{"compound": "MnFeCo3Ni3", "space_group": "Cccm", "system": "+2% biaxial strain in the (001) plane", "method": "r2SCAN", "density of states within about 0.4 eV of the Fermi energy [states/eV per atom]": 0.714, "spin polarisation near the Fermi level [%]": -58.92, "maximum site-projected spin moment [μ_B]": 3.542, "strain energy [meV/atom]": 4.533, "⟨σ∥⟩ (tension positive) [GPa]": 2.726}
{"compound": "CoNiAl", "space_group": "P3m1", "method": "EAM (force field)", "atomic volume [A^3/atom]": 12.6}
{"compound": "cubic potassium niobate", "system": "+3% uniaxial strain along [001], other dimensions held", "method": "PBEsol", "optical transition energy (median) [eV]": 4.827, "strain energy [meV/atom]": 12.94, "axial stress under uniaxial loading (tensile positive) [GPa]": 10.68}
{"compound": "Ba2Cu2Cd2Te5", "space_group": "P1", "system": "at 1.5 GPa", "method": "PBEsol", "CBM effective mass [m_0]": 0.34}
{"compound": "TaRh2", "space_group": "Immm", "system": "on the lattice of TaPd2", "method": "r2SCAN", "density of states within about 0.2 eV of the Fermi energy [states/eV per atom]": 1.056, "average vF [10⁵ m/s]": 3.172, "Hill-averaged shear modulus GH [GPa]": 44.46, "E_VRH [GPa]": 124.9, "VRH Poisson's ratio": 0.405, "longitudinal sound velocity vl (polycrystalline) [km/s]": 4.493}
{"compound": "titanium monotelluride", "space_group": "P-6m2", "system": "on the lattice of ZrTe", "method": "r2SCAN", "calculated energy band gap [eV]": 0.00}
{"compound": "BaCd2Al", "space_group": "Cmcm", "method": "BEEF-vdW", "atomic volume [A^3/atom]": 28.8}
{"compound": "MgMnCo2", "space_group": "R-3m", "system": "on the lattice of MgMnRh2", "method": "HSE06", "calculated energy band gap [eV]": 0.00}
{"compound": "CrGa2", "space_group": "P6/mmm", "method": "r2SCAN", "atomic volume [A^3/atom]": 15.5}
{"compound": "Ti4PbC3", "space_group": "P63/mmc", "method": "PET-OMAD-S (machine-learned potential)", "bulk modulus K [GPa]": 160}
{"compound": "ordered Sn0.75Si0.75Ge0.5C", "space_group": "Cm", "method": "r2SCAN", "ΔHf [eV atom⁻¹]": 0.51}
{"compound": "hexagonal nickel nitride", "system": "-0.5% uniaxial strain along [1-100]", "method": "HSE06", "calculated energy band gap [eV]": 0.00}